Simulation summary

Compound; Symmetry; Case; Theory; Remark; Result
reaction cyclo[CCCHCHCH]* → CHCHCHCC* on Al-terminated θ-CuAl2(001); -; -; harmonic transition-state theory on RPBE//rev-vdW-DF2; -; log10 of the reverse rate constant in s⁻¹ at 300 °C 7.2
a-SiO2 with a surface OH coverage of 4.1 per nm²; -; "reaction O-H* + CoCp2 → O-Co(C5H5)* + CpH (CoCp2 = bis(cyclopentadienyl)cobalt) at a full inhibitor layer of acetic acid (bound by AcOH + OH* → C2H3O2* + H2O; 3.4 per nm²), less one molecule per cell,, 10 Pa gas pressure, 1.45 nm² cell"; transition-state theory on rev-vdW-DF2//r²SCAN+rVV10; "not checked against measurements; its electronic state is in doubt; one patch of a glass that a learned potential made; the slab has a lower form; with estimated vibrations"; "lg(r_net / s⁻¹) per site, competing pathways excluded, T = 150 °C -13.5; lg(r_net / s⁻¹) per site, competing pathways excluded, T = 250 °C -11.1; lg(r_net / s⁻¹) per site, competing pathways excluded, T = 350 °C -9.5"
gas-phase reaction WF6 + SiH3OH → W(OSiH3)F5 + HF; -; "second reactant: a molecular model of a lone silanol, in its smallest model; surface modeled: silica"; CCSD(T)//ωB97X-D3(BJ); "not checked against measurements; its basis overbinds saddles with such heavy atoms, so the barrier is probably too low"; activation enthalpy ΔH‡ at 298 K for the singlet pathway from isolated reactants 50.7 kJ mol⁻¹
perovskite cell of 8 SrTiO3 units with 6 of its titanium atoms replaced by tin; -; disorder modeled by one quasirandom supercell at zero stress; r²SCAN+rVV10; not checked against measurements; formation energy relative to 0.25 perovskite SrTiO3 + 0.75 perovskite SrSnO3 25.7 meV per formula unit
NH2/NH-terminated a-Si3N4 (4.3 NH2 nm⁻², 4.3 NH nm⁻²); -; "C atom (in CH3O3S; bonded to 3 H and S) of reacted MeSO3H (split into CH3O3S (on Si) and H (on N)), coverage 0.86 × 10¹⁴ cm⁻²"; r²SCAN ΔSCF on r²SCAN+rVV10 geometries; "its lab check passed, but had no case like this; one small patch, and a learned potential made the glass; the surface is metastable, as it has a lower form; other products may be lower"; C 1s XPS peak position on a binding-energy scale zeroed at the adsorbate-free surface's vacuum level and calibrated with one measured line 290.71 eV
4H-SiC; P63mc; interstitial H, 4H polytype, charge 0, spin 1/2, about C3v symmetry, nucleus: Si with 4 C at 1.89 to 1.91 Å and 1 H at 1.94 Å, 1.94 Å from the atom with the most spin, mean of 3 alike; DD-PBE0 on HSE06 geometries; "this charge is never the stable one; the isotropic part lacks core polarization"; "isotropic part of the ²⁹Si hyperfine tensor -34.2 MHz; A_dip(²⁹Si) (A∥ = A_iso + 2A_dip) 0.52 MHz"
Me3Al on the unpassivated Ti(0001) surface; -; adsorbed as the whole molecule, 0.84 per square nanometre; vdW-DF2; "the same calculation in r2SCAN+rVV10 missed its lab check; counts from the monomer, though the vapour can be largely dimers; at best metastable, as a reacted form is lower in r2SCAN+rVV10"; binding energy to the surface (negative if bound) -1.00 eV
MgI(OH)⁻(g) → Mg(OH)(g) + I⁻(g); -; -; ωB97M-V//ωB97X-D3(BJ); not checked against measurements; D(0 K) 1.26 eV
tungsten replacing one molybdenum atom 1.2 Å beneath the silicon-terminated (10-11) face of hexagonal MoSi2; -; -; RPBE on rescaled rev-vdW-DF2 geometries; the same calculation in rev-vdW-DF2 missed its lab check on pure metals; "W_Mo defect formation energy with chemical potentials from solid W and solid Mo 0.48 eV; segregation energy ΔE_seg referenced to a like site 4.6 Å beneath the surface (negative values favour this site) -0.02 eV"
clean Si(001)-(2×1); -; reaction SiHCl3(g) → SiCl3* + H* (dissociative adsorption) at the two atoms of one dimer (bare Ge and bare Ge), 2.36 nm² supercell; r²SCAN+rVV10; this method missed its lab check on barriers; "ΔE‡ (from the adsorbed state) 0.59 eV; ΔE_TS with reactants at infinite separation as reference 0.13 eV; reverse activation barrier E_a(rev) 2.00 eV; ΔE‡_overall, largest rise from any state to a subsequent one 0.59 eV"
an isolated pair of neutral Cr and La atoms; -; lowest electronic state found, relative to the separate atoms; scalar-relativistic PBE0; not checked against measurements; "pair potential V(r) at r = 0.7 Å 634.9 eV; pair potential V(r) at r = 0.8 Å 389.5 eV; pair potential V(r) at r = 0.9 Å 236.8 eV; pair potential V(r) at r = 1 Å 144.0 eV; pair potential V(r) at r = 1.1 Å 89.57 eV; pair potential V(r) at r = 1.2 Å 56.41 eV"
gas-phase reaction MoF5(NCO) → MoF5 + NCO; -; -; a collision-limit estimate on PBE0-D3(BJ); not checked against measurements; "log₁₀ of the upper-bound high-pressure-limit rate coefficient in s⁻¹ at 200 °C -6.7; log₁₀ of the upper-bound high-pressure-limit rate coefficient in s⁻¹ at 300 °C -2.1; log₁₀ of the upper-bound high-pressure-limit rate coefficient in s⁻¹ at 400 °C 1.1"
a-In-Ga-O (cation ratio In:Ga = 1:1); -; "In atom (bonded to 5 O; 3.86 Å from the defect) at interstitial H (charge -1; as a hydroxyl; nearest metals Ga at 2.5 Å, In at 2.6 Å, Ga at 2.8 Å, In at 3.2 Å and In at 3.3 Å)"; r²SCAN; "such values missed their lab check, which had only other elements; a learned potential made the glass; metals trap two of the electrons, and in HSE06 such forms are almost never as stable as charge +1"; "QCC C_Q for In-115 285 MHz; asymmetry parameter of the nuclear quadrupole interaction 0.70"
breakdown of Mo(CH2CHCH2)(CO) already adsorbed on molybdenum (110) into Mo(CO)* and CH2CHCH2*; -; -; rev-vdW-DF2; -; "length of the breaking Mo-C bond in the transition state 2.90 Å; imaginary frequency of the transition state (magnitude, rigid slab) 111 cm^-1; net Bader charge of the adsorbate at the transition state -1.82 e; E_ZPE(TS) − E_ZPE(IS) -0.04 eV"
a-Al2O3 with a surface OH coverage of 7.2 per nm²; -; "reaction O-[C3H9Si]* + MoCl5 → O-MoCl4* + [C3H9Si]Cl at a full inhibitor layer of (dimethylamino)trimethylsilane (bound by SiMe3(NMe2) + H* → SiC3H9* + C2H7N; 2.7 per nm²), 10 Pa gas pressure, 1.11 nm² cell"; transition-state theory on rev-vdW-DF2//r²SCAN+rVV10; "not checked against measurements; one patch of a glass that a learned potential made; the slab has a lower form; with estimated vibrations"; "lg(r_net / s⁻¹) per site, competing pathways excluded, T = 250 °C -10.9; lg(r_net / s⁻¹) per site, competing pathways excluded, T = 400 °C -8.8; lg(r_net / s⁻¹) per site, competing pathways excluded, T = 550 °C -7.5"
an isolated pair of neutral F and Sr atoms; -; lowest electronic state found, head-on collision, by centre-of-mass energy; scalar-relativistic r²SCAN; not checked against measurements; "closest-approach distance at 1000 eV 0.4436 Å; closest-approach distance at 3000 eV 0.2895 Å"
dissociative electron attachment to gas-phase ZrCl2Br2 yielding Br⁻ and ZrCl2Br; -; -; PBE0-D3(BJ)//ωB97X-D3(BJ); not checked against measurements; thermochemical threshold E_th(0 K) 0.94 eV
rutile SnO2; P42/mnm; Mn on Sn's site, in its lowest form at each charge; HSE; "the supercell may bias an open shell's anisotropy; not checked against measurements"; "formation enthalpy change ΔH_f of the defect (q = +1, E_F = E_VBM) at -1.5% hydrostatic volumetric strain -147 meV; formation enthalpy change ΔH_f of the defect (q = +1, E_F = E_VBM) at +1.5% hydrostatic volumetric strain 136 meV; change in defect formation energy at -2% biaxial strain in the (001) plane for charge state +1, with the Fermi level at the VBM -237 meV; change in defect formation energy at +2% biaxial strain in the (001) plane for charge state +1, with the Fermi level at the VBM 176 meV; ΔE_f (q = +1, E_F = E_VBM) at -1% strain under uniaxial stress along [100] -25 meV; ΔE_f (q = +1, E_F = E_VBM) at +1% strain under uniaxial stress along [100] 19 meV"
NiAl (nickel monoaluminide); Pm-3m, No. 221; Re at the Al position; r²SCAN + defect scattering theory; "not checked against measurements; it's magnetic in only some functionals"; residual resistivity per atomic percent in the dilute limit 16.9 μΩ cm per at.%
Cu2O (red copper oxide); Pn-3m, No. 224; Li interstitial defect, μ_i = μ_i(pure element) for every species; rev-vdW-DF2 with HSE06 band edges; "a lower state may be missing; not checked against measurements"; "defect formation enthalpy with the Fermi energy at midgap -0.51 eV; most stable charge state with the Fermi level at midgap 1 e"
bare W(110); -; "MoCl5 adsorbed on a full inhibitor layer of 1-hexene (bound by BuCHCH2 → C6H11* + ½ H2; 3.4 per nm²), less one molecule per cell,, 1.48 nm² cell"; optB88-vdW//r²SCAN+rVV10; not checked against measurements; adsorption energy for molecular (undissociated) adsorption, negative if favorable -2.44 eV
amorphous phase of In-Ga-Zn-O with 2:1:2 cation stoichiometry; -; "Ga atom (bonded to 5 O; 2.29 Å from the defect) at interstitial H (charge +1; as a hydroxyl; nearest metals Ga at 2.3 Å, Zn at 2.4 Å, Ga at 2.5 Å, Ga at 2.9 Å and In at 3.3 Å)"; r²SCAN; "such values missed their lab check; a learned potential made the glass; includes a lasting rearrangement of the glass"; "quadrupole interaction constant C_Q of the ⁷¹Ga nucleus -10.0 MHz; asymmetry parameter of the nuclear quadrupole interaction 0.78"
one Mo atom on free-standing monolayer 1H-WS2 with two neighbouring S vacancies in the upper face; -; where it lands from above; r²SCAN+rVV10; -; "Bader effective charge of Mo, positive for electron loss 0.51 e; Hirshfeld spin population of Mo, N↑ − N↓ 1.49 μ_B; net magnetic moment (spin) 2 μ_B; nearest-neighbour Mo–W distance 2.49 Å; nearest-neighbour Mo–S distance 2.57 Å"
SiCl3N(CH3)2(ads) → N(CH3)2(ads) + SiCl3(ads) on Mo5Si3(110) with Si termination; -; -; RPBE//rev-vdW-DF2; "only an estimate, as no saddle converged; further bonds break past the saddle"; apparent activation energy relative to the gas-phase reactant 1.37 eV
low-density non-crystalline InGaZnO4 (mass density 5.53 g/cm³); -; "Zn atom (bonded to 4 O; 3.97 Å from the defect) at interstitial H (charge +1; as a hydroxyl; nearest metals In at 2.6 Å, In at 2.6 Å, Zn at 2.8 Å, Ga at 3.0 Å and Ga at 3.0 Å)"; r²SCAN; "such values missed their lab check; a learned potential made the glass"; "C_Q (e²qQ/h) of ⁶⁷Zn 23.4 MHz; asymmetry parameter of the nuclear quadrupole interaction 0.71"
θ-TaN(0001), with a full layer of NH in the places of the next N; -; HfCl4 adsorbed, surface cell area 0.89 nm²; transition-state theory on optB88-vdW//r²SCAN+rVV10; "not checked against measurements; its electronic state is in doubt"; "Arrhenius E_des for intact molecular desorption at 250 °C 1.18 eV; log10 k_des (k_des in s⁻¹) for desorption of the intact molecule at 150 °C 3.6; log10 k_des (k_des in s⁻¹) for desorption of the intact molecule at 250 °C 6.3; log10 k_des (k_des in s⁻¹) for desorption of the intact molecule at 350 °C 8.1; log10 k_des (k_des in s⁻¹) for desorption of the intact molecule at 450 °C 9.3"
one Sb atom on substrate-free monolayer 1H-MoSe2 with a Mo-centred vacancy including three of its first-shell Se atoms (cut from the top face); -; -; rev-vdW-DF2 on r²SCAN+rVV10 geometries; "not checked against measurements; leaving the opening costs more"; "E_b(top→bottom) through the sheet, referenced to the landing site 0.96 eV; through-sheet diffusion barrier from below, starting at the landing site 0.85 eV"
OH-terminated m-ZrO2(-111) (4.5 bridging OH nm⁻²); -; "N atom (bonded to 2 H and C, and to Zr of the surface; donating an H bond to O) of intact adsorbed aniline, coverage 0.75 × 10¹⁴ cm⁻²"; HSE06 ΔSCF on r²SCAN+rVV10 geometries; "its lab check passed, but had no case like this; a bond of the surface opens"; N 1s XPS peak position on a binding-energy scale zeroed at the adsorbate-free surface's vacuum level and calibrated with one measured line 404.46 eV
amorphous phase of In-Ga-Zn-O with 2:1:1 cation stoichiometry; -; "In atom (with a share of the trapped electrons; neighbours O at 2.12, 2.15, 2.18 and 2.29 Å; nearest metal Ga at 2.66 Å; 1.68 Å from the defect) at an O vacancy holding one H (charge -1; as H on metal; the missing O was bonded to 3 In and 1 Zn; nearest metals Ga at 1.6 Å, In at 1.7 Å, In at 2.4 Å, Zn at 3.0 Å and In at 3.6 Å)"; HSE06 ΔSCF on r²SCAN geometries; "not checked against measurements; a learned potential made the glass; metals trap two of the electrons, and in HSE06 such forms are almost never as stable as charge +1; without the cell's charged background, about 0.2 eV higher per unit of positive charge"; In 3d XPS binding energy shift vs. the mean over In atoms in the defect-free film -0.56 eV
Mg; I4/mmm; -; GGA-PBEsol; "not checked against measurements; the lattice has imaginary phonons at 295 K in one or more functionals"; "Fermi surface area (both spin channels included) 36.5 Å⁻²; Fermi velocity averaged over the Fermi surface 12.5 ×10⁵ m/s; electronic density of states at the Fermi energy, N(E_F) 0.423 states/(eV atom)"
Si(111), with one H on each top Si atom; -; etch step (*Si)GeH2F → *SiF + GeH2(g) (GeH2 leaving), 1.15 nm² cell; rev-vdW-DF2//r²SCAN+rVV10; "r2SCAN+rVV10 missed its lab check on barriers; the products lie above the transition state; the saddle covers only part of the step"; "activation energy 1.29 eV; largest forward energy span between any two states of the reaction profile, including desorption 1.47 eV"
ordered Hf0.5Zr0.5O2; Pc, No. 7; zirconium–oxygen divacancy, polar orthorhombic phase, Hf and Zr in alternate (001) planes, charge -3, spin 1/2, on the O site with 1 Hf and 2 Zr at a mean 2.11 Å, about C1 symmetry, nucleus: Hf with 6 O at 2.02 to 2.22 Å, 3.53 Å from the atom with the most spin; DD-PBE0 on HSE06 geometries; the isotropic part lacks core polarization; "¹⁷⁷Hf Fermi contact hyperfine interaction 193 MHz; axial hyperfine constant b of hafnium-177 with A∥ = a + 2b 9.92 MHz"